First-principles data

tetragonal Ba3Sn2TiO9 (space group P4/mmm), +0.8% biaxial strain in the (100) plane by r2SCAN -> average volume per atom 13.8 Å3/atom
beta-Ge3N4 (space group P63/m) by PBE -> average volume per atom 12.7 Å3/atom